Calculated properties

[BEEF-vdW] WReS3Te [P3m1]: density of states within about 0.2 eV of the Fermi level = 0.385 states/eV per atom
[GGA-PBEsol] Hf1 Mo1 Rh1 Zr1 [P4mm]: density of states within about 0.2 eV of the Fermi level = 0.818 states/eV per atom, mean Fermi velocity = 3.350 10⁵ m/s
[WC] C1 Mg1 Zr3 [Pm-3m]: density of states within about 0.2 eV of the Fermi level = 0.553 states/eV per atom
[GGA-PBEsol] lanthanum diarsenide [P21/m] (remark: doubtful): density of states within about 0.2 eV of the Fermi level = 0.433 states/eV per atom
[r2SCAN+SOC] Mo5 Ta3 [Cmmm]: density of states within about 0.2 eV of the Fermi level = 0.486 states/eV per atom
[GGA-PBEsol] fluorite-type lutetium dihydride, under +1.5% shear between [001] and [110]: density of states within about 0.2 eV of the Fermi level = 0.192 states/eV per atom, mean Fermi velocity = 7.198 10⁵ m/s, Drude plasma energy (mean over directions) = 5.130 eV, resistivity times mean free path, ρλ (mean over directions) = 13.75 10⁻¹⁶ Ω m², energy relative to the unstrained cell = 0.560 meV/atom, shear stress = 1.186 GPa
[r2SCAN+rVV10] C1 N4 Ti2 W3 [P3m1]: density of states within about 0.2 eV of the Fermi level = 0.398 states/eV per atom
[HSE] Sc2RuPd [P4/mmm], on the lattice of Sc2RuNi: density of states within about 0.2 eV of the Fermi level = 0.207 states/eV per atom
[BEEF-vdW] TiNiPtAl [F-43m], at 8 GPa: density of states within about 0.2 eV of the Fermi level = 0.848 states/eV per atom, mean Fermi velocity = 2.890 10⁵ m/s
[OFR2] Bi1 La1 O6 Rh1 [P312]: density of states within about 0.2 eV of the Fermi level = 0.461 states/eV per atom, spin polarisation near the Fermi level = -78.28 %, largest spin moment on one atom = 0.579 μB
[r²SCAN] Ag1 Al2 Ni1 [R3m]: density of states within about 0.2 eV of the Fermi level = 0.412 states/eV per atom, mean Fermi velocity = 5.593 10⁵ m/s
[DFT-LDA] HfTiNbN3 [I4mm], at 1.5 GPa: density of states within about 0.2 eV of the Fermi level = 0.335 states/eV per atom
[HSE] SrPtZn [P63/mmc], on the lattice of BaPtZn (remark: doubtful): density of states within about 0.2 eV of the Fermi level = 0.348 states/eV per atom
[DFT-LDA] Mo3SSe3Te2 [P3m1], on the lattice of Zr3SSe3Te2: density of states within about 0.2 eV of the Fermi level = 0.595 states/eV per atom, largest spin moment on one atom = 0.000 μB
[GGA-PBEsol] Ge1 Nb1 Ta1 [I4mm], at the lattice parameters of TaNbSn: density of states within about 0.2 eV of the Fermi level = 0.536 states/eV per atom, mean Fermi velocity = 4.540 10⁵ m/s, Drude plasma energy (mean over directions) = 4.203 eV, Drude plasma energy (in the basal plane) = 3.808 eV, Drude plasma energy (along c) = 4.899 eV, resistivity times mean free path, ρλ (mean over directions) = 14.76 10⁻¹⁶ Ω m²
[r²SCAN] Ni1 Sn1 [Cmcm]: density of states within about 0.2 eV of the Fermi level = 0.463 states/eV per atom, mean Fermi velocity = 6.639 10⁵ m/s
[PBEsol+SOC] Ca1 Ir1 Ni1 Si2 [I-4m2]: density of states within about 0.2 eV of the Fermi level = 0.546 states/eV per atom
[r²SCAN] η-AuSn4 [Ccce], uniaxial [001] strain of +0.8%: density of states within about 0.2 eV of the Fermi level = 0.405 states/eV per atom, energy relative to the unstrained cell = 0.445 meV/atom, uniaxial stress, positive in tension = 0.622 GPa
[r²SCAN] Au2 In1 Zn3 [P-4m2], at the lattice parameters of Au2InAl3: density of states within about 0.2 eV of the Fermi level = 0.327 states/eV per atom, Drude plasma energy (mean over directions) = 8.151 eV, Drude plasma energy (in the basal plane) = 8.206 eV, Drude plasma energy (along c) = 8.040 eV, resistivity times mean free path, ρλ (mean over directions) = 9.149 10⁻¹⁶ Ω m², resistivity times mean free path, ρλ (in the basal plane) = 8.995 10⁻¹⁶ Ω m²
[r²SCAN] Ca4 Li1 Pd4 Zn1 [C2/m]: density of states within about 0.2 eV of the Fermi level = 0.408 states/eV per atom
[MS2] Pt2Al3 [I4/mmm], on the lattice of Ru2Al3: density of states within about 0.2 eV of the Fermi level = 0.219 states/eV per atom
[optB88-vdW] C4 Nb2 Ta1 Ti1 [Pmm2]: density of states within about 0.2 eV of the Fermi level = 0.351 states/eV per atom
[DFT-LDA] Al2 Li1 Ni1 [Fm-3m]: density of states within about 0.2 eV of the Fermi level = 0.244 states/eV per atom, mean Fermi velocity = 9.397 10⁵ m/s
[HSE] AlB2-type yttrium disilicide, under +2.4% shear between [0001] and [1-100]: density of states within about 0.2 eV of the Fermi level = 0.576 states/eV per atom, mean Fermi velocity = 6.781 10⁵ m/s, energy relative to the unstrained cell = 1.347 meV/atom, shear stress = 1.044 GPa